Calculated properties

* neutral Li atom interacting with a neutral Zn atom in vacuum, lowest electronic state found, relative to the separate atoms: scalar-relativistic LDA (remark: not checked against measurements) interatomic potential energy U(r) at r = 0.7 Å 70.80 eV, interatomic potential energy U(r) at r = 0.8 Å 43.30 eV, interatomic potential energy U(r) at r = 0.9 Å 27.54 eV, interatomic potential energy U(r) at r = 1 Å 18.30 eV, interatomic potential energy U(r) at r = 1.1 Å 12.63 eV, interatomic potential energy U(r) at r = 1.2 Å 8.967 eV
* neutral Co atom interacting with a neutral In atom in vacuum, lowest electronic state found, relative to the separate atoms: scalar-relativistic MP2 (remark: not checked against measurements; less sure, as one determinant describes the pair poorly) interatomic potential energy U(r) at r = 1.2 Å 63.12 eV, interatomic potential energy U(r) at r = 1.4 Å 24.63 eV
* In-Ga-Zn oxide (amorphous, 1:3:2 metal atomic ratio), O atom (bonded to 1 In and 2 Ga; 3.77 Å from the defect) at an O vacancy (charge 0; the missing O was bonded to 3 Ga; nearest metals Ga at 1.4 Å, Ga at 1.7 Å, Ga at 2.1 Å, Ga at 3.5 Å and Ga at 3.5 Å): r2SCAN (remark: not checked against measurements; a learned potential made the glass; with the core hole its sign may differ) initial-state O 1s core-level binding energy shift relative to the O average in the defect-free film 0.09 eV, initial-state chemical shift of the O 1s XPS binding energy from the same atom's defect-free value 0.08 eV
* a-SiO2 (4.1 OH/nm²), reaction O-H* + HfCp(NMe2)3 → O-Hf(C5H5)(NMe2)2* + HNMe2 (HfCp(NMe2)3 = (cyclopentadienyl)tris(dimethylamido)hafnium) at a full inhibitor layer of acetic acid (bound by AcOH + OH* → C2H3O2* + H2O; 3.4 per nm²), 1.45 nm² cell: r2SCAN+rVV10 (remark: not checked against measurements; an unconfirmed saddle; one patch of a glass that a learned potential made; the slab has a lower form) energy of the transition state with respect to the separated reactants -0.26 eV, ΔE‡ (from the adsorbed state) 0.53 eV, E_TS(inhibited) − E_TS(uninhibited), each at its best site 1.34 eV
* gaseous TaBr, name: tantalum monobromide: PBE0-D3(BJ)//ωB97X-D3(BJ) (remark: not checked against measurements) vertical detachment energy of the anion 1.56 eV
* AlN(0001) with three NH2 and one NH3 per four surface Al atoms, reaction N-H* + Ru(EtCp)(dmpd) → N-Ru(dmpd)* + EtCpH (Ru(EtCp)(dmpd) = (2,4-dimethylpentadienyl)(ethylcyclopentadienyl)ruthenium), 1.00 nm² cell, gas at 10 Pa: transition-state theory on rev-vdW-DF2//r2SCAN+rVV10 (remark: this method missed its lab check on sticking probabilities; an upper limit; crowded by its periodic images; the polar slab has an unscreened field; with estimated vibrations) log₁₀ of the net reaction rate per surface site (s⁻¹) at 150 °C, side reactions ignored -32.1, log₁₀ of the net reaction rate per surface site (s⁻¹) at 250 °C, side reactions ignored -26.2, log₁₀ of the net reaction rate per surface site (s⁻¹) at 350 °C, side reactions ignored -22.1, log₁₀ of the net reaction rate per surface site (s⁻¹) at 450 °C, side reactions ignored -19.2
* polar orthorhombic (Pca21) Hf0.5Zr0.5O2 with La on 6.25% of the cation sites and compensating vacancies on 1.56% of the O sites, clamped to the polar phase's (111) plane at +1% biaxial strain, in its own lowest orientation, one quasi-random Hf15Zr15La2O63 cell: r2SCAN+rVV10 effective coordination number of La 6.6, d_mean(La), bond length 2.402 Å, effective coordination number of Hf 6.7, d_mean(Hf), bond length 2.138 Å, effective coordination number of Zr 6.5, d_mean(Zr), bond length 2.146 Å
* ligand-exchange intermediate for TiBr4(g) + AlH3(g) → TiHBr3(g) + AlH2Br(g), singlet, with both the old and the new bonds: r2SCAN-D4//ωB97X-D3(BJ) (remark: not checked against measurements) enthalpy change from the free reactants at 298 K -77.0 kJ/mol
* polar orthorhombic (Pca21) ZrO2 with Ge on 6.25% of the cation sites, (111) film at 0% biaxial strain, one quasi-random Zr30Ge2O64 cell, lowest unconstrained path found for polarization reversal in 32 formula units: LDA (remark: not checked against measurements; the path passes a structure below both polar states) energy barrier to polarisation reversal, ΔE_b 7.1 meV per formula unit
* Mo (Im-3m), interstitial He at the coherent twin boundary on (112): r2SCAN (remark: not checked against measurements; may not be converged with the cell's size) defect–fault interaction energy at the energetically preferred fault site, negative if attractive -0.783 eV
* indium(III) phosphide (F-43m, No. 216), in uniaxial strain normal to (100), lateral lattice held: r2SCAN In-P bond length (most elongated bond of this type) under a tensile strain of 15% 2.691 Å, In-P bond length (most elongated bond of this type) under a tensile strain of 18% 2.720 Å, In-P bond length (most elongated bond of this type) under a tensile strain of 21% 2.748 Å, In-P bond length (most elongated bond of this type) under a tensile strain of 24% 2.777 Å, In-P bond length (most elongated bond of this type) under a tensile strain of 27% 2.807 Å, In-P bond length (most elongated bond of this type) under a tensile strain of 30% 2.836 Å
* reaction Ru(tmm)(CO)3(g) + SiH4(g) → RuSi(s) + 2 C2H4(g) + 3 CO(g) + H2(g), tmm: trimethylenemethane: ωB97M-V with measured sublimation enthalpies and rev-vdW-DF2's formation energy of the solid (remark: this method missed its lab check) reaction enthalpy ΔH at T = 298 K -0.20 eV
* Rh(CH2CHCH2)(CO)2* → Rh(CH2CHCH)(CO)2* + H* on Rh(111): RPBE//rev-vdW-DF2 intrinsic activation energy of the surface step, from the adsorbed reactant 1.21 eV, apparent activation barrier, referenced to the gas-phase reactant -0.42 eV
* the reaction CNH* → CN* + H* on Ni-terminated δ-Ni2Si(100) (axes b < a < c): rev-vdW-DF2 (remark: not checked against measurements) ΔE_r (each adsorbed species calculated separately) -0.12 eV
* vacant O site near the boundary between non-crystalline Al2O3 and non-crystalline SiO2, 1.4 Å into the amorphous SiO2 from interface 2, at a site bonded to 1 Al + 1 Si: r2SCAN (remark: one site in one model; not converged with the cell's size; the same calculation in HSE06 missed its lab check) spacing of the (q/q−1) and (q+1/q) charge transition levels, U_eff = ε(q/q−1) − ε(q+1/q), at q = +1 -1.02 eV
* In-Ga-Zn oxide (amorphous, 5:1:6 metal atomic ratio), O atom (bonded to 2 In, 1 Ga and 1 Zn; 3.97 Å from the defect) at an O vacancy holding two H (charge 0; as two H on metals; the missing O was bonded to 1 In and 3 Zn; nearest metals Zn at 1.9 Å, Zn at 1.9 Å, In at 2.1 Å, Zn at 2.2 Å and In at 3.6 Å): HSE06 on r2SCAN geometries (remark: such values missed their lab check; a learned potential made the glass) ¹⁷O quadrupole coupling constant (C_Q) 3.45 MHz
* P_Ni in NiAl(100) (Al-terminated, site depth 1.4 Å): RPBE on rescaled rev-vdW-DF2 geometries (remark: the same calculation in rev-vdW-DF2 missed its lab check on pure metals; the clean slab may be magnetic; metastable, as the impurity lies over 1 eV lower away from the site) P_Ni defect formation energy with chemical potentials from gas-phase PH3 minus 3/2 H2 for P and the ferromagnetic elemental solid for Ni 1.84 eV
* second transition state in the aqueous cleavage of the Si-N bond of Si(OH)3-NH2 (a cluster model of silicon nitride) by F⁻, 1 further explicit water, etchant at 1 mol/L, associative path; at this point: H transfer: ωB97M-V/SMD//B3LYP-D4 Si-N Wiberg bond order (bond to the leaving group) 0.53, intrinsic atomic orbital (IAO) charge on the Si center 1.88 e, intrinsic atomic orbital (IAO) charge of the departing nitrogen -0.91 e
* gaseous CoCl2(NMe3), name: dichloro(trimethylamine)cobalt: binary-encounter-Bethe (BEB) theory on Hartree-Fock orbitals with an ωB97M-V threshold (remark: not checked against measurements; Hartree-Fock's electronic state may differ from DFT's) 70 eV total electron ionisation (EI) cross-section 18.6 Å², 100 eV total electron ionisation (EI) cross-section 18.4 Å², 200 eV total electron ionisation (EI) cross-section 15.0 Å², 500 eV total electron ionisation (EI) cross-section 9.07 Å², 1000 eV total electron ionisation (EI) cross-section 5.59 Å²
* N(CH3)2(a) → CH3NCH2(a) + H(a) on CoSi(100)-Co/Si: rev-vdW-DF2 (remark: not checked against measurements) ΔE_r (each adsorbed species calculated separately) 0.25 eV
* H-covered In0.5Ga0.5P(001)-2×2, band of the wag of PH2 bonded to P (one mode per cell) at the reacting site after the step PH3(g) + H* → PH2* + H2(g) (at a surface P atom; with one H on each dimer), 1.3 nm² cell: PBEsol (remark: the product may have lower forms) harmonic wavenumber 676 cm⁻¹
* symmetric tilt grain boundary (102)[010] of C11b-type MoSi2: r2SCAN (remark: a lower structure may exist) closest Mo-Mo approach 3.04 Å, minimum Mo-Si internuclear distance 2.46 Å, closest Si-Si approach 2.24 Å
* amorphous gallium-zinc oxide (2:1 Ga:Zn), H atom (neighbours Ga at 1.68 Å (which has 4 O), Ga at 1.68 Å (4 O); nearest O at 2.39 and 2.55 Å) at an O vacancy holding one H (charge 0; as H on metal; the missing O was bonded to 3 Ga; nearest metals Ga at 1.5 Å, Ga at 2.0 Å, Ga at 2.7 Å, Zn at 2.8 Å and Zn at 3.4 Å): LAK on r2SCAN geometries (remark: a learned potential made the glass; this form is never the stable one in HSE06) s-like net spin within the atom's PAW radius 0.002 electrons
* HZO (Pc, No. 7), aluminum at the hafnium position (Al(Hf)), polar orthorhombic phase, Hf and Zr in alternate (001) planes, charge +1, spin 1, about C1 symmetry, nucleus: Hf with 7 O at 2.02 to 2.23 Å, 3.73 Å from the atom with the most spin: HSE06 (remark: a lower, rearranged state exists) Voronoi spin population of the atom -0.018 electrons, spin-up minus spin-down s occupation in the atom's PAW sphere -0.001 electrons, net p-electron spin within the atom's projector augmented-wave sphere -0.001 electrons, d-orbital spin population in the atom's PAW sphere -0.017 electrons
* Ti(CH3)Cl3* + H* reaction yielding TiCl3* + CH4* on the Si-terminated (021) face of TiSi2 in the C49 structure (axis convention a < c < b): rev-vdW-DF2 (remark: this method missed its lab check; a lower minimum lies just before the saddle; DFT didn't follow the whole path) activation barrier with respect to the separately adsorbed reactants 0.21 eV
* gaseous AlMe2(OCH2CF3)⁻, doublet, anion of: dimethyl(2,2,2-trifluoroethoxo)aluminium: ωB97X-D3(BJ) Hirshfeld spin population on the 2,2,2-trifluoroethoxo ligand 0.08
* gas-phase reaction GaMe2(CH2SiMe3) → GaMe2 + CH2SiMe3: a collision-limit estimate on CCSD(T)//PBE0-D3(BJ) (remark: not checked against measurements) common logarithm of an upper bound on the high-pressure-limit rate constant in s⁻¹ at 200 °C -16.7, common logarithm of an upper bound on the high-pressure-limit rate constant in s⁻¹ at 300 °C -10.4, common logarithm of an upper bound on the high-pressure-limit rate constant in s⁻¹ at 400 °C -5.9
* reactant complex of the gas-phase oxidative addition Ru(tmm)(CO)2 + Si2H6 → Ru(SiH3)2(tmm)(CO)2, singlet; tmm: trimethylenemethane: PW6B95-D3(BJ)//ωB97X-D3(BJ) (remark: not checked against measurements) enthalpy change from the free reactants at 298 K -109.7 kJ/mol
* zinc blende GaN with Zn on 2.08% of the cation sites and O on 2.08% of the anion sites, stress-free, one quasi-random Ga47ZnN47O cell: HSE06 on r2SCAN+rVV10 geometries (remark: not checked against measurements) VBM relative to wurtzite, aligned at the anions 0.03 eV, conduction band minimum relative to that of the wurtzite phase, anion-aligned -0.19 eV
* monoclinic zirconium dioxide (P21/c, No. 14), tungsten at an interstitial site (W(i)), in the lowest form on its migration path: PBEsol (remark: a rival form or path lies close; not checked against measurements) lowest principal elastic dipole moment at charge +2 and E_F = E_v (positive sign: defect expands the lattice) 7.2 eV, P_2 (principal elastic dipole components ordered P_1 ≤ P_2 ≤ P_3, positive = expansive), q = +2, E_F = E_VBM 18.3 eV, highest principal component of the elastic dipole tensor, P_max (charge state +2, Fermi level at the valence band maximum, positive for expansion of the host) 21.2 eV
* CH3CCH bound to the (001) face of β-Mo2N terminated by both molybdenum and nitrogen: rev-vdW-DF2 smallest bond length between C of the adsorbate and Mo of the surface 2.10 Å, smallest bond length between H of the adsorbate and Mo of the surface 2.02 Å, largest C-H bond length inside the adsorbate 1.17 Å, longest C-C bond length in the adsorbate 1.50 Å
* gas-phase ligand exchange Rh(acac)(cod) + Zn(C2H5)2 → Rh(C2H5)(cod) + Zn(C2H5)(acac), acac: acetylacetonate, cod: 1,5-cyclooctadiene: transition-state theory with Eckart tunneling on ωB97M-V//ωB97X-D3(BJ) (remark: not checked against measurements; part of the path wasn't followed, so the barrier may be higher) high-pressure-limit log₁₀(reaction efficiency per collision) at 100 °C -9.0, high-pressure-limit log₁₀(reaction efficiency per collision) at 200 °C -8.6, high-pressure-limit log₁₀(reaction efficiency per collision) at 300 °C -8.4, high-pressure-limit log₁₀(reaction efficiency per collision) at 400 °C -8.2